Zn4RuO6 in R-3c, rhombohedral
functional: hybrid DFT (HSE06)
largest on-site spin moment: 1.628 μB

ordered InTe0.5Se0.5 in Cm, monoclinic, sheet, 1 monolayer
functional: HSE06+D3
average electron effective mass: 0.35 m_0